Simulation summary

transition state for the gas-phase ligand-exchange reaction TiI4 + Ga(CH3)3 → Ti(CH3)I3 + Ga(CH3)2I, singlet pathway, elementary step 2 of 2 | ωB97X-D3(BJ) | d(Ga–I) for the bond formed by the reaction: 2.56 Å | Mayer bond order of the new Ga–I bond made by the reaction: 0.75
N2 on O/Ru(0001) at an O precoverage of 9.8 atoms/nm², 1.02 nm² of surface per periodic cell | rev-vdW-DF2 | minimum adsorbate–surface N–Ru distance: 2.01 Å | r(N–N) within the adsorbate: 1.11 Å
non-crystalline In–Ga–Zn oxide with [In]:[Ga]:[Zn] = 1:1:2, O atom (bonded to 2 In and 1 Zn; 2.79 Å from the defect) at an O vacancy (charge +2; the missing O was bonded to 1 In and 2 Ga; nearest metals Ga at 1.8 Å, In at 2.4 Å, Ga at 2.7 Å, Ga at 3.2 Å and In at 3.6 Å) | HSE06 on r2SCAN geometries (remark: such values missed their lab check; a learned potential made the glass) | C_Q(¹⁷O): 4.73 MHz
gaseous VEt4, name: tetraethylvanadium | ωB97M-V without VV10//ωB97X-D3(BJ) | magnitude of the dipole moment: 0.00 D
C [Fd-3m], N on C's site next to Sn on C's site, charge 0, spin 1/2, about Cs symmetry, nucleus: C with 4 C at 1.49 to 1.56 Å, 1.49 Å from the atom with the most spin, mean of 2 alike | r2SCAN on HSE06 geometries (remark: in a test radical the isotropic part was over 25% off the all-electron value) | carbon-13 contact hyperfine coupling: -26.2 MHz | dipolar part of the ¹³C hyperfine interaction, (A∥ − A_iso)/2: 1.16 MHz
C on O's site with added F near the interface of amorphous SiO2 on amorphous InGaZnO4, 1.7 Å into the amorphous InGaZnO4 from interface 1 | HSE (remark: one site in one model; a metastable level; the glass itself may hold the carrier; includes a wider rearrangement of the stack; this method missed its lab check) | ε(+2/+1) − E_VBM, a-InGaZnO4: 1.98 eV
bare amorphous InGaZnO4, one impact of a neutral 35 eV Ar atom, impinging along the normal, 0.1 Å off the middle of the widest gap between top atoms, lateral distances 1.13 Å to O sitting 1.8 Å below the top and 1.83 Å to Zn sitting 2.4 Å below the top, 0 K slab, depths referenced to the host's top atom (positive below, negative above) | r2SCAN molecular dynamics (remark: one trajectory, not a mean; a learned potential made the glass) | projectile depth position (t = 35.4 fs): 2.34 Å | projectile depth position (t = 42.7 fs): 2.73 Å | projectile depth position (t = 65.2 fs): 3.50 Å | projectile depth position (t = 83.4 fs): 3.69 Å | projectile depth position (t = 181.5 fs): 3.31 Å | projectile depth position (t = 261.7 fs): 1.46 Å
monoclinic gallia, substitutional S on the O site paired with substitutional S on the O site (S_{O}–S_{O}), charge +1, spin 1/2, on the O site with 3 Ga at a mean 1.91 Å and the O site with 3 Ga at a mean 1.91 Å, about Ci symmetry, nucleus: Ga with 5 O at 1.93 to 2.09 Å and 1 S at 2.36 Å, 2.36 Å from the atom with the most spin, mean of 2 alike | HSE (remark: this charge is never the stable one; the isotropic part lacks core polarization) | gallium-69 hyperfine parameter along the principal axis of weakest coupling: 183 MHz | intermediate-magnitude principal value of the ⁶⁹Ga hyperfine tensor: 184 MHz | principal value of A(⁶⁹Ga) with the greatest magnitude: 231 MHz
homogeneous gas-phase protolytic reaction between Ti(OH)F3 and H2O producing Ti(OH)2F2 and HF | ωB97M-V//ωB97X-D3(BJ) (remark: this method missed its lab check on transition metals' reaction enthalpies) | ΔH_rxn at 298 K: 42.9 kJ/mol | reaction Gibbs free energy (T = 100 °C, p = 1 bar): 41.4 kJ/mol | reaction Gibbs free energy (T = 200 °C, p = 1 bar): 40.8 kJ/mol | reaction Gibbs free energy (T = 300 °C, p = 1 bar): 40.0 kJ/mol | reaction Gibbs free energy (T = 400 °C, p = 1 bar): 39.0 kJ/mol
beta-silicon nitride, substitutional P on the Si site paired with substitutional P on the Si site (P_{Si}–P_{Si}), overall spin moment 0 μB when the defect charge is 0, 1 μB when it is -1 | DD-r2SCAN (remark: it has rearranged away from the named sites; one charge is never the lowest (negative U); from an extrapolated curve; such values missed their lab check) | reorganization energy in charge state -1, from the optimized geometry of charge state 0: 1.81 eV | S (q = -1, from the q = 0 geometry): 44
amorphous Ga-Zn mixed oxide with a molar Ga-to-Zn ratio of 1:1, Ga atom (neighbours O at 1.83, 1.83, 1.86 and 1.86 Å; nearest metal Ga at 3.05 Å; 4.16 Å from the defect) at an O vacancy with one H 3.2 Å away (charge 0; as H on metal; the missing O was bonded to 2 Ga and 1 Zn; the metals nearest to the vacant site are Ga at 1.6 Å, Zn at 1.7 Å, Zn at 2.6 Å, Ga at 3.1 Å and Ga at 3.2 Å) | LAK on r2SCAN geometries (remark: not checked against measurements; a learned potential made the glass; the isotropic part lacks core polarization; this form is never the stable one in HSE06) | A_iso(⁶⁹Ga): 31.3 MHz | gallium-69 principal hyperfine value of least magnitude: 29.2 MHz | intermediate-magnitude principal value of the ⁶⁹Ga hyperfine tensor: 29.6 MHz | ⁶⁹Ga hyperfine coupling A_zz (largest-magnitude principal value): 35.1 MHz
hydroxylated monoclinic HfO2(-111) surface (2.3 terminal OH/nm², 2.3 bridging OH/nm²), P atom (bonded to 3 Cl) of intact adsorbed PCl3, at a coverage of 0.76/nm² | r2SCAN ΔSCF on r2SCAN+rVV10 geometries (remark: its lab check passed, but had no case like this; at best metastable, as a reacted form is lower; less sure, as electrons probably drifted into a level that the hole pulls down) | P 2p3/2 BE (vs. E_vac of the adsorbate-free surface, one-point calibration to experiment): 138.83 eV